Simulation summary

[r²SCAN] Si2N2O, struck O lattice atom, sinoite structure, c < b < a, PKA bonded to 2 Si, 200-atom supercell, 0 K, recoil direction about 3° from [0-10] and 100° from the direction to a bonded neighbor, single trajectory, PKA energy 13.1 eV (remark: not checked against measurements): maximum potential energy along the trajectory relative to the perfect crystal = 11.73 eV